{"compound": "K3NaZn2F8", "space_group": "P-3m1", "method": "r2SCAN shifted to the HSE06 gap", "refractive index at long wavelengths": 1.39, "electronic permittivity": 1.94, "refractive index at 589 nm": 1.40, "birefringence at long wavelengths": 0.020, "birefringence at 589 nm": 0.021, "Abbe number": 91}
{"compound": "orthorhombic ZnScInTe3", "space_group": "#62", "method": "r2SCAN+rVV10 shifted to the HSE06 gap", "refractive index at long wavelengths": 3.39, "electronic permittivity": 11.5, "refractive index at 589 nm": 4.33, "birefringence at long wavelengths": 0.068, "birefringence at 589 nm": 0.298, "onset of direct absorption at 1 per μm [eV]": 1.56}
{"compound": "monoclinic C11H13FO4", "space_group": "#5", "method": "r2SCAN+rVV10 shifted to the HSE06 gap", "refractive index at long wavelengths": 1.67, "electronic permittivity": 2.80, "refractive index at 589 nm": 1.70, "birefringence at long wavelengths": 0.092, "birefringence at 589 nm": 0.101, "Abbe number": 34}
{"compound": "CsYIn2Br6", "space_group": "R3", "method": "r2SCAN+rVV10 shifted to the HSE06 gap", "refractive index at long wavelengths": 1.97, "electronic permittivity": 3.87, "refractive index at 589 nm": 2.06, "birefringence at long wavelengths": 0.030, "birefringence at 589 nm": 0.037, "Abbe number": 15}
{"compound": "CaSn2I6", "space_group": "R-3m", "method": "r2SCAN+rVV10 shifted to the HSE06 gap", "refractive index at long wavelengths": 2.42, "electronic permittivity": 5.84, "refractive index at 589 nm": 2.64, "birefringence at long wavelengths": 0.056, "birefringence at 589 nm": 0.089, "onset of direct absorption at 1 per μm [eV]": 2.74}
{"compound": "tetragonal Tl2AgCuI4", "space_group": "#121", "method": "r2SCAN+rVV10 shifted to the HSE06 gap", "refractive index at long wavelengths": 2.51, "electronic permittivity": 6.32, "refractive index at 589 nm": 2.76, "birefringence at long wavelengths": 0.065, "birefringence at 589 nm": 0.065, "onset of direct absorption at 1 per μm [eV]": 2.15}
{"compound": "tetragonal RbLaMo2O8", "space_group": "#126", "method": "r2SCAN shifted to the HSE06 gap", "refractive index at long wavelengths": 1.95, "electronic permittivity": 3.80, "refractive index at 589 nm": 1.99, "birefringence at long wavelengths": 0.031, "birefringence at 589 nm": 0.034, "Abbe number": 31}
{"compound": "Sr2UO2N2", "space_group": "I4/mmm", "method": "r2SCAN shifted to the HSE06 gap", "refractive index at long wavelengths": 2.37, "electronic permittivity": 5.64, "refractive index at 589 nm": 2.58, "birefringence at long wavelengths": 0.357, "birefringence at 589 nm": 0.538, "onset of direct absorption at 1 per μm [eV]": 2.55}